Calculated properties

Calculations on a freestanding (110)-oriented monoclinic Hf0.5Zr0.5O2 (P21/c) thin film with a thickness of 8 cation layers (Hf/Zr alternating plane by plane, ε_xx = ε_yy = -3%, unpassivated) with one-shot HSE06 on r2SCAN+rVV10 orbitals and geometries (remark: not checked against measurements; the k-mesh can miss a band edge) yield an ionisation energy (face with the higher vacuum level) of 6.60 eV, an ionisation energy (face with the lower vacuum level) of 6.54 eV, an electron affinity (face with the higher vacuum level) of 1.47 eV, an electron affinity (face with the lower vacuum level) of 1.41 eV and a calculated band gap (counting any surface states) of 5.13 eV.